Computed values

Calculations on Co$_3$Pd$_2$Si$_{10}$ (R-3m) with DFT-PBEsol yield a crystallographic density D$_x$ of 5.418 g/cm3, a ⟨d$_{NN}$⟩ of 2.315 Å, a unit-cell parameter a of 3.824 Å, a cell length c of 48.69 Å and a mean distance d$_{avg}$ of the 8 nearest atoms from the Pd site of 2.472 Å.
Calculations on thallium lead iodide (Pm-3m) (at 2 GPa) with DFT-PBE yield a hole effective mass (harmonic mean over directions) of 0.093 m_e.